Computed values

When FeCrNb (Amm2) is calculated with r²SCAN, the d ln M/d ln V is 2.51 and the bulk modulus under hydrostatic loading is 188 GPa.
When MgMnSiO5 (P-1) is calculated with r2SCAN+U, the d ln M/d ln V is 0.27 and the bulk modulus under hydrostatic loading is 109 GPa.
When Y7Fe4C9 (C2/m) is calculated with r²SCAN, the d ln M/d ln V is 2.60 and the bulk modulus under hydrostatic loading is 115 GPa.
When Pd6Mn2Sb (C2/m) is calculated with r²SCAN, the d ln M/d ln V is 0.28 and the bulk modulus under hydrostatic loading is 144 GPa.
When Ca2VPt7P3 (I-4m2) is calculated with r²SCAN, the d ln M/d ln V is 0.48 and the bulk modulus under hydrostatic loading is 165 GPa.
When TaFeSr2O6 (Fm-3m) is calculated with r2SCAN+U, the d ln M/d ln V is 0.04 and the bulk modulus under hydrostatic loading is 176 GPa.
When NiCoW (Imm2) is calculated with r²SCAN, the d ln M/d ln V is 2.32 and the bulk modulus under hydrostatic loading is 261 GPa.
When Mg2ScLa9 (P4/mmm) is calculated with r²SCAN, the d ln M/d ln V is 8.93 and the bulk modulus under hydrostatic loading is 28.3 GPa.
When Co2Y5Si (I4/mcm) is calculated with r²SCAN, the d ln M/d ln V is 1.83 and the bulk modulus under hydrostatic loading is 62.5 GPa.
When Mn5CrV4 (P4/mmm) is calculated with r²SCAN, the d ln M/d ln V is 1.42 and the bulk modulus under hydrostatic loading is 90.3 GPa.
When PtCa6Sr2 (Fm-3m) is calculated with r²SCAN, the d ln M/d ln V is 2.21 and the bulk modulus under hydrostatic loading is 17.6 GPa.
When Rh4Pt5Cu (P4/mmm) is calculated with r²SCAN, the d ln M/d ln V is 6.91 and the bulk modulus under hydrostatic loading is 244 GPa.
We ran r²SCAN on MoMgSc2 (Pmmm) and found that its d ln M/d ln V is 1.90 and its bulk modulus under hydrostatic loading is 60.6 GPa.
We ran r²SCAN on AgZr2Y (P4mm) and found that its d ln M/d ln V is 1.21 and its bulk modulus under hydrostatic loading is 79.2 GPa.
When Y2VB6 (P6/mmm) is calculated with r²SCAN, the d ln M/d ln V is 3.04 and the bulk modulus under hydrostatic loading is 179 GPa.
We ran r²SCAN on Co8W (I4/mmm) and found that its d ln M/d ln V is 0.96 and its bulk modulus under hydrostatic loading is 163 GPa.
We ran r²SCAN on Fe4P3 (C2/m) and found that its d ln M/d ln V is 1.50 and its bulk modulus under hydrostatic loading is 163 GPa.
We ran r²SCAN on Ti6AgSn (P-6m2) and found that its d ln M/d ln V is 2.18 and its bulk modulus under hydrostatic loading is 110 GPa.
We ran r²SCAN on ordered Ba3In0.5Al0.5 (I4/mmm) and found that its d ln M/d ln V is 0.06 and its bulk modulus under hydrostatic loading is 12.5 GPa.
When Sc6RhBi2 (P-62m) is calculated with r²SCAN, the d ln M/d ln V is 0.53 and the bulk modulus under hydrostatic loading is 74.0 GPa.
We ran r²SCAN on SrCoNiSi2 (I-4m2) and found that its d ln M/d ln V is 0.81 and its bulk modulus under hydrostatic loading is 64.5 GPa.
When hexagonal Laves phase Fe2Sc (P63/mmc) is calculated with r²SCAN, the d ln M/d ln V is 0.95 and the bulk modulus under hydrostatic loading is 111 GPa.
When FeCrV2 (P4/mmm) is calculated with r²SCAN, the d ln M/d ln V is 3.21 and the bulk modulus under hydrostatic loading is 114 GPa.
We ran r²SCAN on Fe2Co (I4/mmm) and found that its d ln M/d ln V is 0.36 and its bulk modulus under hydrostatic loading is 199 GPa.